Calculated properties

gaseous Te(NiPr2)2 by PBE0-D3(BJ) => Te-N bond length (central atom to ligand) 1.994 Å, intrinsic atomic orbital charge on the central Te 0.60 e, net atomic charge of the central tellurium atom by Bader partitioning 0.94 e
gaseous Te(NMe2)(OH)⁺, doublet, cation of: (dimethylamido)(hydroxo)tellurium by ωB97X-D3(BJ) => Te–N separation 1.950 Å, Te–O separation 1.901 Å, nitrogen–tellurium–oxygen angle 97 °